Computed values

Task: estimate the DD-PBE0 result for fluorine incorporated in place of oxygen in an amorphous oxide of In, Ga and Zn in the atomic ratio 1:3:6 (Fermi level at the conduction band edge, reference states ½F2 and ½O2, oxygen site with original nearest neighbors Ga (1.79 Å) and Zn (1.90, 2.00 Å)) (remark: a learned potential made the glass; not checked against measurements; one site in one model).
Answer: formation energy (charge -1) 0.12 eV

Q: What does LAK + Landauer transport give for interstitial N at the Σ7 (321)[-111] symmetric tilt grain boundary in CsCl-type RuAl (1.0 solute atoms per nm²) (remark: the same calculation in r2SCAN missed its lab check on pure metals' clean boundaries; may not be converged)?
A: The specific resistance added to the clean boundary's is -0.080 fΩ m², the specific resistance is 1.10 fΩ m², the mean electron reflection probability is 60.0 % and the Landauer conductance per area is 0.5459 ×10¹⁵ S/m².

Task: estimate the HSE06 on r2SCAN geometries result for a Zn atom (bonded to 4 O at 1.92 to 2.12 Å) in InGaZnO4 (amorphous) (defect-free, melt-quenched sample 4) (remark: such values missed their lab check; a learned potential made the glass).
Answer: quadrupole coupling C_Q of ⁶⁷Zn 27.8 MHz

Q: What does RPBE//rev-vdW-DF2 give for H* on Mo(110) with 1.8 pre-adsorbed CH2CHCHCH2* per nm² (simulation cell of 1.12 nm² in the surface plane) (remark: the same calculation in rev-vdW-DF2 missed its lab check on clean surfaces)?
A: The formation energy (against H2(g)) is -0.62 eV and the change in adsorption energy from the clean surface (positive if weaker) is -0.04 eV.